DFT results

* La₂CuZn [P4/mmm]: r2SCAN number of 3d electrons per zinc atom in filled states 9.9, Zn 3d-band center vs. E_F (occupied states) -7.21 eV
* BaAlGe [P213]: r2SCAN number of 5p electrons per barium atom in filled states 6.0, Ba 5p-band center vs. E_F (occupied states) -14.04 eV, number of 3p electrons per aluminum atom in filled states 2.3, Al 3p-band center vs. E_F (occupied states) -3.13 eV, number of 4s electrons per germanium atom in filled states 1.4, Ge 4s-band center vs. E_F (occupied states) -8.68 eV
* VCo₂Pt [P4/mmm]: r2SCAN C11 346 GPa, C12 141 GPa, C13 133 GPa, C33 269 GPa, C44 170 GPa, C66 173 GPa
* MgPdZn [Imma]: r2SCAN CIE 1976 lightness 86, CIELAB a* -2, CIELAB yellow-blue coordinate b* 9, chroma (C*_ab) 10
* MgB₁₂H₁₂ [Cc]: r²SCAN+rVV10 electron effective mass along b 1.0 m0, effective electron mass in the a direction 2.8 m0, effective mass of electrons along the ab-plane normal 6.0 m0
* Y4C2Se [R-3m]: r²SCAN+rVV10 400–700 nm absorption cross section per volume of a sphere in water in the small-particle limit 14 μm²/μm³, 700–1350 nm absorption cross section per volume of a sphere in water in the small-particle limit 9.1 μm²/μm³
* FrBrCl [I4/mmm]: r²SCAN+rVV10 energy above the convex hull 23 meV atom⁻¹, crystal density 4.50 g/cm^3, E_form (SOC) -1.524 eV per atom
* CuS3Br [Pmna]: r2SCAN mean Bader basin volume V_Bader of Cu 14.0 Å^3, mean Bader basin volume V_Bader of S 22.4 Å^3, mean Bader basin volume V_Bader of Br 32.2 Å^3
* Na2Cu2Zr3S8 [C2/m]: r2SCAN mean Bader basin volume V_Bader of Na 9.8 Å^3, mean Bader basin volume V_Bader of Cu 12.4 Å^3, mean Bader basin volume V_Bader of Zr 12.4 Å^3, mean Bader basin volume V_Bader of S 28.4 Å^3
* SrLaIn₄ [F-43m]: r2SCAN real relative permittivity (n² − k²) at 633 nm -4.7, absorptive part ε_2 of the complex permittivity for 633 nm light 17
* Ga [Cmcm]: r2SCAN average Bader charge of Ga 0.00 e
* TaNbAu₄ [Cmmm]: r2SCAN position of the reflectivity dip 520 nm, reflectance R(λ_dip) 45 %
* Tl₂CeU₂S₆ [C2/m]: r²SCAN+rVV10 ρλ along the worst axis 957 ×10⁻¹⁶ Ω m², degree of spin polarization of the current 100 %
* SrMg3SnN4 [I41/a]: r2SCAN E(VB) − E(VB−1) 0.00 eV
* CaMg₃Ta₂N₆ [C2/m]: r2SCAN minimum Ta–N interatomic distance 1.92 Å, minimum Mg–N interatomic distance 2.13 Å, minimum Ca–N interatomic distance 2.32 Å
* FePd [P4/nmm]: r2SCAN (remark: metallic, and in good metals electrons carry most of the heat) Pugh's ductility index (B/G) 3.42, longitudinal wave velocity 4.93 km s⁻¹, shear wave velocity 2.26 km s⁻¹, average sound speed v_avg 2.55 km s⁻¹, Debye temperature 317 K, κ_ph,min 0.92 W/(m·K)
* Sr₂ZnN₂ [I4/mmm]: r2SCAN B_0 73 GPa
* Cs₂CdF₅ [P4/mmm]: r2SCAN 400–700 nm absorption cross section per volume of a sphere in water in the small-particle limit 15 μm²/μm³, 700–1350 nm absorption cross section per volume of a sphere in water in the small-particle limit 3.4 μm²/μm³
* Sc₁₂Co₆Te [Im-3]: r2SCAN μ_0M_s 0.034 T, spin polarization at the Fermi level 42 %
* Mg₆Sn₂Ge [Immm]: r2SCAN mean Bader basin volume V_Bader of Mg 7.9 Å^3, mean Bader basin volume V_Bader of Sn 59.5 Å^3, mean Bader basin volume V_Bader of Ge 52.6 Å^3
* La₂Pt₄ZnAl₃ [P-4m2]: r2SCAN interband imaginary permittivity ε″ at 3 eV 8.3, interband imaginary permittivity ε″ at 5 eV 7.2
* Pd₃AuGa [P-1]: r2SCAN ρλ along the worst axis 13.1 ×10⁻¹⁶ Ω m²
* K₃NaMg₂Cl₈ [P-3m1]: r²SCAN+rVV10 energy above the convex hull 86 meV atom⁻¹, E_coh per atom 3.48 eV per atom, crystal density 1.99 g/cm^3
* Ba₃LaTa₂O₉ [P-3m1]: r2SCAN bandgap calculated with spin–orbit coupling (SOC) 0.00 eV